1. amorphous InGaZnO4, O atom (bonded to 2 Ga and 1 Zn; 3.45 Å from the defect) at an O vacancy (charge +2; the missing O was bonded to 1 In and 2 Ga; nearest metals Ga at 1.9 Å, Ga at 2.2 Å, In at 2.3 Å, Zn at 2.8 Å and Zn at 2.9 Å): r²SCAN (remark: not checked against measurements; a learned potential made the glass; without the cell's charged background, about 0.2 eV higher per unit of positive charge; with the core hole its sign may differ) initial-state O 1s core-level binding energy shift relative to the O average in the defect-free film 0.49 eV, initial-state O 1s core-level binding energy shift relative to the same atom in the defect-free structure 0.28 eV
2. amorphous InGaZnO_x (In/Ga/Zn molar ratio 4/2/3), O atom (bonded to 1 In, 1 Ga and 2 Zn; 2.87 Å from the defect) at an O vacancy holding one H (charge -1; as H on metal; the missing O was bonded to 3 In; nearest metals In at 1.7 Å, In at 2.1 Å, In at 2.3 Å, Ga at 3.0 Å and Zn at 3.1 Å): r²SCAN (remark: not checked against measurements; a learned potential made the glass; it may ionize in a larger cell; metals trap two of the electrons, and in HSE06 such forms are almost never as stable as charge +1; without the cell's charged background, about 0.2 eV higher per unit of positive charge; with the core hole its sign may differ) initial-state O 1s core-level binding energy shift relative to the O average in the defect-free film -0.02 eV, initial-state O 1s core-level binding energy shift relative to the same atom in the defect-free structure 0.29 eV
3. amorphous In-Zn oxide (In:Zn = 2:1), O atom (neighbours In at 2.14 Å (which has 5 O), In at 2.19 Å (5 O), In at 2.24 Å (6 O), In at 2.28 Å (6 O)), defect-free, quenched sample 1: r²SCAN (remark: not checked against measurements; a learned potential made the glass) initial-state O 1s core-level binding energy shift relative to the O average in the defect-free film 0.10 eV
4. amorphous InGaZnO_x (In/Ga/Zn molar ratio 1/2/1), O atom (bonded to 1 In, 1 Ga and 1 Zn; 2.76 Å from the defect) at an O vacancy holding two H (charge +2; as one H on metal and a hydroxyl; the missing O was bonded to 2 In, 1 Ga and 1 Zn; nearest metals Zn at 2.0 Å, Ga at 2.1 Å, In at 2.5 Å, In at 2.9 Å and Ga at 3.2 Å): r²SCAN (remark: not checked against measurements; a learned potential made the glass; without the cell's charged background, about 0.2 eV higher per unit of positive charge; with the core hole its sign may differ) initial-state O 1s core-level binding energy shift relative to the O average in the defect-free film -0.56 eV, initial-state O 1s core-level binding energy shift relative to the same atom in the defect-free structure -0.17 eV
5. amorphous In-Zn mixed oxide with a molar In-to-Zn ratio of 1:3, O atom (bonded to 1 In and 2 Zn; 1.75 Å from the defect) at interstitial H (charge +1; as a hydroxyl; nearest metals Zn at 2.5 Å, In at 2.6 Å, Zn at 2.6 Å, Zn at 2.6 Å and Zn at 2.6 Å): r²SCAN (remark: not checked against measurements; a learned potential made the glass; without the cell's charged background, about 0.2 eV higher per unit of positive charge; with the core hole its sign may differ) initial-state O 1s core-level binding energy shift relative to the O average in the defect-free film 0.12 eV, initial-state O 1s core-level binding energy shift relative to the same atom in the defect-free structure 0.26 eV
6. amorphous InGaZnO_x (In/Ga/Zn molar ratio 1/3/2), O atom (bonded to 2 Ga and 1 Zn; 3.71 Å from the defect) at an O vacancy holding one H (charge -1; as H on metal; the missing O was bonded to 1 In and 2 Ga; nearest metals Ga at 1.8 Å, Ga at 2.0 Å, Ga at 2.8 Å, In at 3.0 Å and Zn at 3.3 Å): r²SCAN (remark: not checked against measurements; a learned potential made the glass; metals trap two of the electrons, and in HSE06 such forms are almost never as stable as charge +1; includes a lasting rearrangement of the glass; without the cell's charged background, about 0.2 eV higher per unit of positive charge; with the core hole its sign may differ) initial-state O 1s core-level binding energy shift relative to the O average in the defect-free film 0.07 eV, initial-state O 1s core-level binding energy shift relative to the same atom in the defect-free structure -0.39 eV
7. amorphous Ga-Zn mixed oxide with a molar Ga-to-Zn ratio of 1:2, O atom (bonded to 1 Ga and 2 Zn; 3.70 Å from the defect) at an O vacancy holding one H (charge -1; as H on metal; the missing O was bonded to 2 Ga and 1 Zn; nearest metals Zn at 1.6 Å, Ga at 1.8 Å, Zn at 3.0 Å, Ga at 3.2 Å and Zn at 3.3 Å): r²SCAN (remark: not checked against measurements; a learned potential made the glass; metals trap two of the electrons, and in HSE06 such forms are almost never as stable as charge +1; without the cell's charged background, about 0.2 eV higher per unit of positive charge; with the core hole its sign may differ) initial-state O 1s core-level binding energy shift relative to the O average in the defect-free film -0.03 eV, initial-state O 1s core-level binding energy shift relative to the same atom in the defect-free structure -0.03 eV
8. amorphous InGaZnO_x (In/Ga/Zn molar ratio 5/1/3), O atom (bonded to 2 In and 2 Zn; 2.58 Å from the defect) at an O vacancy (charge +2; the missing O was bonded to 2 In and 1 Zn; nearest metals Zn at 2.2 Å, In at 2.3 Å, In at 2.7 Å, Zn at 3.2 Å and In at 3.3 Å): r²SCAN (remark: not checked against measurements; a learned potential made the glass; without the cell's charged background, about 0.2 eV higher per unit of positive charge; with the core hole its sign may differ) initial-state O 1s core-level binding energy shift relative to the O average in the defect-free film 0.32 eV, initial-state O 1s core-level binding energy shift relative to the same atom in the defect-free structure 0.49 eV
9. amorphous In-Ga oxide (In:Ga = 3:1), O atom (bonded to 3 In and 1 Ga; 3.69 Å from the defect) at interstitial H (charge +1; as a hydroxyl; nearest metals Ga at 2.4 Å, In at 2.5 Å, Ga at 2.5 Å, In at 2.5 Å and In at 2.6 Å): r²SCAN (remark: not checked against measurements; a learned potential made the glass; the structure isn't a minimum in HSE06; without the cell's charged background, about 0.2 eV higher per unit of positive charge; with the core hole its sign may differ) initial-state O 1s core-level binding energy shift relative to the O average in the defect-free film -0.26 eV, initial-state O 1s core-level binding energy shift relative to the same atom in the defect-free structure 0.04 eV
10. amorphous InGaZnO_x (In/Ga/Zn molar ratio 10/1/1), O atom (bonded to 4 In; 2.26 Å from the defect) at an O vacancy holding two H (charge +2; as one H on metal and a hydroxyl; the missing O was bonded to 4 In; nearest metals In at 2.1 Å, In at 2.2 Å, In at 2.3 Å, In at 2.3 Å and In at 3.4 Å): r²SCAN (remark: not checked against measurements; a learned potential made the glass; without the cell's charged background, about 0.2 eV higher per unit of positive charge; with the core hole its sign may differ) initial-state O 1s core-level binding energy shift relative to the O average in the defect-free film 0.52 eV, initial-state O 1s core-level binding energy shift relative to the same atom in the defect-free structure 0.24 eV